tetragonal Ru4CoPtAl6 [P4/mmm] | AM05 | computed energy gap: 0.00 eV
monoclinic AgC5N6H3 [P2_1/c] | HSE06 hybrid DFT | computed energy gap: 2.76 eV
triclinic Ba2Ag4Sn2SeS5Te2 [P1] | HLE16 | computed energy gap: 1.26 eV
trigonal Cd3Hg2Zn3S8 [P3m1], uniaxial [0001] strain of -1.5% | HSE06 hybrid DFT | computed energy gap: 1.67 eV
Cu2TiTe3 [P21/m], on the lattice of Cu2ZrTe3 | HSE06+D3(BJ) | computed energy gap: 0.55 eV
orthorhombic Na3LiO4 [Amm2] | DFT-LDA | computed energy gap: 2.26 eV
η-AuSn4 [Ccce], uniaxial [100] strain of +3.6% | DFT-LDA | computed energy gap: 0.00 eV
trigonal NaSrRhF6 [P312], (0001) biaxial strain, ε = +1.6% | DD-RSH-CAM (remark: doubtful: the step to a band edge, which was taken from another method's bands, may not hold here) | computed energy gap: 9.36 eV